First-principles data

| Compound | Space group | Theory | Result |
|---|---|---|---|
| gamma-sodium tetraborate | P-1 | DFT-r2SCAN | hole mass (at 5° from a) 10 m_e; hole mass (at 21° from [111]) 26 m_e |
| La8GaAl2 | C2/m | DFT-r2SCAN | elastic constant (C11) 48.0 GPa; elastic constant (C12) 24.9 GPa; elastic constant (C13) 30.2 GPa; elastic constant (C22) 67.3 GPa; elastic constant (C23) 36.8 GPa; elastic constant (C33) 49.8 GPa |
| BaRu4As12 skutterudite | - | DFT-r2SCAN | interband ε2 (0.5 eV) 40; interband ε2 (0.75 eV) 22; interband ε2 (1 eV) 10; interband ε2 (1.25 eV) 9.3; interband ε2 (1.5 eV) 6.9; interband ε2 (2 eV) 5.4 |
| Fe3Si2O8 | P21/c | r2SCAN+U | bulk over shear modulus 1.92; longitudinal sound speed 7.38 km/s; transverse sound speed 4.09 km/s; mean sound speed 4.56 km/s; Debye temperature 610 K; minimum lattice thermal conductivity 1.7 W/(m K) |